Computed values

At the DFT (PBE) level, tetragonal mercury gallium sulfide (HgGa₂S₄) (P4̄2m) shows an isotropic shear modulus μ (Hill approximation) of 22.03 GPa, a Hill-averaged Young's modulus of 56.38 GPa, a stiffness matrix element C11 of 64.95 GPa, a stiffness matrix element C12 of 44.52 GPa and a stiffness matrix element C13 of 28.07 GPa.

According to rev-vdW-DF2, 1T-FeCl2 (P-3m1) has an E_form of -0.8 eV atom⁻¹. As measured, FeCl2 (lawrencite, R-3m) has a formation enthalpy of -1.181 eV/atom (298 K).

At the optB88-vdW level, hexagonal tungsten(VI) sulfide (WS₃) (P6/mmm) shows an electronic DOS in a window of about ±0.4 eV centered on the Fermi energy of 0.567 states/eV per atom.

At the revTPSS level, niobium indium carbide MAX phase (+1.5% isotropic strain within the (112̄0) plane) shows an electronic DOS in a window of about ±0.2 eV centered on the Fermi energy of 0.457 states/eV per atom.

At the DFT-LDA level, hexagonal NbS₄V (P6̄m2) (remark: doubtful) shows an E_form of -1.2 eV atom⁻¹.

At the PBE+U level, tetragonal Ag₃O₁₆V₉ (P4̄m2) shows a total magnetic moment per atom of 0.6 Bohr magnetons per atom.

According to PET-OMat-S (machine-learned potential), orthorhombic barium metatitanate (-1.5% [010] uniaxial strain) has a softest optical mode frequency at q = 0 (negative if unstable) of -117.2 cm-1.

At the DFT (r2SCAN) level, monoclinic Be₂CdO₄Zn (Pm) (-1.5% [100] uniaxial strain) shows a computed direct gap Eg,dir of 2.026 eV.

At the DFT (PBEsol) level, palladium (Pd) shows an electronic DOS in a window of about ±0.2 eV centered on the Fermi energy of 2.239 states/eV per atom and a mean Fermi speed of 2.812 10⁵ m/s.

At the PW91+U level, a 2D sheet of nickelous bromide (NiBr₂) (using the NiCl₂ cell parameters) shows a highest spin magnetic moment among all atomic sites of 1.635 μ_B.

At the DFT (PBE) level, HfTiO4 (P-4m2) shows a computed Eg of 2.3 eV. Experimentally, HfTiO4 (orthorhombic, Pbcn) has an optical gap of 3.42 eV (film, annealed, indirect allowed transition, XPS Hf:Ti 0.38:0.62, optical absorption).

According to DFT (PBE), orthorhombic Mo₄TaTi (Amm2) (uniaxially strained by +2.4% along [001], zero transverse strain) has a mean nearest-neighbour distance of 2.752 angstrom, a min. Ti–1NN distance of 2.749 angstrom and a maximum first-shell Ti–neighbour separation r_max of 3.248 angstrom.

At the DFT (PBE) level, tetragonal C₂CrHf₃N₂ (P4mm) (-0.5% isotropic strain within the (001) plane) shows an electronic DOS in a window of about ±0.2 eV centered on the Fermi energy of 0.232 states/eV per atom, a spin polarization near the Fermi level of 18.13 %, a highest spin magnetic moment among all atomic sites of 2.666 μ_B, an energy relative to the unstrained structure of 1.071 meV/atom and an average in-plane stress (tensile positive) of -2.807 GPa.

At the DFT (r2SCAN) level, SnZnO2 (P3m1) shows an electron effective mass m* of 0.60 m₀.

According to BLYP, MgCd2SeTe2 (P3m1) (-2.4% uniaxial strain along [1-100], other dimensions held) has a computed direct gap Eg,dir of 0.599 eV.

At the SevenNet-0 (machine-learned potential) level, tetragonal LuMgO₄Sc (I4mm) (remark: without LO-TO splitting) shows a highest Γ-point phonon frequency of 862 cm-1.